Q: What does r²SCAN+rVV10 give for SiI4/RuAl(110), clean surface (1.00 intact molecules per nm²) (remark: at best metastable, as a reacted form is lower in r2SCAN+rVV10)?
A: The shortest bond from adsorbate I to surface Al is 2.84 angstrom, the shortest bond from adsorbate I to surface Ru is 2.75 angstrom, the shortest bond from adsorbate Si to surface Al is 2.64 angstrom and the largest I-Si bond length change upon adsorption is 0.397 angstrom.